compound & symmetry & system & functional & remark & result & lab value \\
\hline
SrSn$_2$As$_2$ & R-3m & under biaxial strain of -1.6% in the (0001) plane & revPBE+D3(BJ) & - & lowest Γ-point phonon frequency excluding acoustic modes (imaginary reported as negative) 71.83 cm-1 & - \\
ZnAuInO$_4$ & R3m & - & GGA-PBEsol & - & volume 13 Å3/atom & - \\
ordered Sn$_{0.3}$Ge$_{0.1}$Si$_{0.6}$ & R3m & - & PET-MAD-S 1.6 (machine-learned potential) & - & arithmetic mean of the Voigt and Reuss shear moduli 36.68 GPa; E$_{VRH}$ 92.96 GPa; second-order elastic constant C$_{11}$ 118.6 GPa; second-order elastic constant C$_{12}$ 42.82 GPa; second-order elastic constant C$_{13}$ 35.37 GPa; second-order elastic constant C$_{33}$ 135.1 GPa & - \\
Pb3Si2C & I-4m2 & - & SevenNet-l3i5 (machine-learned potential) & - & arithmetic mean of the Voigt and Reuss shear moduli 17.17 GPa; E$_{VRH}$ 47.17 GPa; second-order elastic constant C$_{11}$ 85.84 GPa; second-order elastic constant C$_{12}$ 46.74 GPa; second-order elastic constant C$_{13}$ 51.94 GPa; second-order elastic constant C$_{33}$ 85.21 GPa & - \\
PbGa$_2$O$_4$ & Cc & under biaxial strain of +0.75% in the (001) plane & GGA-PBE & - & cell parameter a 5.382 Å; unit cell dimension b 9.601 Å; lattice constant c 8.685 Å; theoretical density 6.077 g/cm^3; ⟨d$_{NN}$⟩ 1.929 Å; shortest Pb–neighbor distance in the first coordination shell 2.306 Å & - \\
Si & Ia-3 & +1.5% biaxial strain in the (001) plane & DFT-LDA & without LO-TO splitting & ω$_{max}$(Γ) 448 cm-1 & unstrained Si (Fd-3m): highest zone-centre phonon = 520 cm⁻¹ (Raman scattering) \\
Al$_2$GaNAs$_2$ & P3m1 & - & PET-OMat-S (machine-learned potential) & - & arithmetic mean of the Voigt and Reuss shear moduli 32.37 GPa; E$_{VRH}$ 84.96 GPa; second-order elastic constant C$_{11}$ 108.8 GPa; second-order elastic constant C$_{12}$ 57.85 GPa; second-order elastic constant C$_{13}$ 45.12 GPa; second-order elastic constant C$_{33}$ 172.7 GPa & - \\
In$_2$AlP$_3$ & I-4m2 & - & GGA-PBE & - & arithmetic mean of the Voigt and Reuss shear moduli 35.76 GPa; E$_{VRH}$ 91.06 GPa; second-order elastic constant C$_{11}$ 122.8 GPa; second-order elastic constant C$_{12}$ 28.04 GPa; second-order elastic constant C$_{13}$ 50.86 GPa & - \\